Simulation summary

## tetragonal Ca3PbS4 (P4/mmm, No. 123)
PET-OMat-S (machine-learned potential) results
lowest q = 0 optical phonon frequency ν_opt (minus sign if imaginary): 52.40 cm⁻¹

## alpha-SnSe (Pnma), +1.6% uniaxial strain along [100]
DFT-LDA results
lowest q = 0 optical phonon frequency ν_opt (minus sign if imaginary): 27.11 cm⁻¹

## Na2YKI5Br (P1)
r²SCAN results
lowest q = 0 optical phonon frequency ν_opt (minus sign if imaginary): 33.44 cm⁻¹

## tetragonal Ba2RuRhSi2 (P-4m2, No. 115)
GGA-PBEsol results
lowest q = 0 optical phonon frequency ν_opt (minus sign if imaginary): 69.34 cm⁻¹

## monoclinic In2SSeTe (P21/m, No. 11)
rVV10 results
lowest q = 0 optical phonon frequency ν_opt (minus sign if imaginary): -39.23 cm⁻¹

## tetragonal Ga4NP2Sb (P-4m2, No. 115)
HSE03 results
lowest q = 0 optical phonon frequency ν_opt (minus sign if imaginary): 57.17 cm⁻¹

## hexagonal TiRu3 (P63/mmc, No. 194)
GGA-PBEsol results
lowest q = 0 optical phonon frequency ν_opt (minus sign if imaginary): 103.7 cm⁻¹
ab-plane electron-phonon resistivity at 300 K: 49.02 uOhm cm
phonon-limited resistivity along the c axis at 300 K: 27.18 uOhm cm
electron-phonon coupling parameter: 0.962
electron mean free path at 300 K: 2.138 nm

## Sr4Sn2TeSe5 (C2/m), on the lattice of Ca4Sn2TeSe5
r²SCAN results
lowest q = 0 optical phonon frequency ν_opt (minus sign if imaginary): 55.70 cm⁻¹

## tetragonal ZrCu3S4 (I-42m, No. 121)
GGA-PBEsol results
lowest q = 0 optical phonon frequency ν_opt (minus sign if imaginary): 26.70 cm⁻¹

## NbPd2 (Immm)
PET-OMat-S (machine-learned potential) results
lowest q = 0 optical phonon frequency ν_opt (minus sign if imaginary): 126.9 cm⁻¹

## monoclinic VNb4 (C2/m, No. 12)
HSEsol results
remark: doubtful: it relaxed to a cell whose proportions differ from the given one's by over 8%
lowest q = 0 optical phonon frequency ν_opt (minus sign if imaginary): 44.78 cm⁻¹

## orthorhombic GaAl2B2As5 (Imm2, No. 44)
PET-OMAD-S (machine-learned potential) results
lowest q = 0 optical phonon frequency ν_opt (minus sign if imaginary): 62.63 cm⁻¹
κ_l,avg (300 K): 24.69 W/(m K)
lattice thermal conductivity (κ_xx + κ_yy + κ_zz)/3 at 300 K with one isotope per element: 25.40 W/(m K)

## cubic SrCaAuBi (F-43m, No. 216)
N12 results
lowest q = 0 optical phonon frequency ν_opt (minus sign if imaginary): 47.36 cm⁻¹

## hexagonal Mg3CuNi2In3 (P-62m, No. 189)
MACE-MPA-0 (machine-learned potential) results
lowest q = 0 optical phonon frequency ν_opt (minus sign if imaginary): 67.91 cm⁻¹

## cubic LiRh2Al (Fm-3m, No. 225)
GGA-PBEsol results
lowest q = 0 optical phonon frequency ν_opt (minus sign if imaginary): 168.8 cm⁻¹

## Ba2Zn2SiSn (P-6m2)
GGA-PBEsol results
lowest q = 0 optical phonon frequency ν_opt (minus sign if imaginary): 61.67 cm⁻¹

## awaruite (Ni3Fe), -1.2% biaxial strain in the (001) plane
GGA-PBEsol results
lowest q = 0 optical phonon frequency ν_opt (minus sign if imaginary): 206.2 cm⁻¹

## trigonal CV2 (P-3m1, No. 164)
HSE12 results
lowest q = 0 optical phonon frequency ν_opt (minus sign if imaginary): 193.2 cm⁻¹

## orthorhombic Cu2InGaSe2S2 (Fmm2, No. 42)
GGA-PBEsol results
lowest q = 0 optical phonon frequency ν_opt (minus sign if imaginary): 58.75 cm⁻¹

## tetragonal Pd5AuCu2 (I4/mmm, No. 139)
MACE-MPA-0 (machine-learned potential) results
lowest q = 0 optical phonon frequency ν_opt (minus sign if imaginary): 55.38 cm⁻¹

## rhombohedral SnZrCl6 (R-3, No. 148)
HSE results
lowest q = 0 optical phonon frequency ν_opt (minus sign if imaginary): 27.55 cm⁻¹

## BaMnCoP2 (I-4m2)
HSE results
lowest q = 0 optical phonon frequency ν_opt (minus sign if imaginary): 99.25 cm⁻¹

## monoclinic ZnCu2GeTeSe3 (Cm, No. 8)
PET-OMat-S+D3(BJ) (machine-learned potential) results
lowest q = 0 optical phonon frequency ν_opt (minus sign if imaginary): 48.79 cm⁻¹

## monoclinic NiPt2Au9 (C2/m, No. 12), -1.5% biaxial strain in the (001) plane
r²SCAN results
lowest q = 0 optical phonon frequency ν_opt (minus sign if imaginary): 29.36 cm⁻¹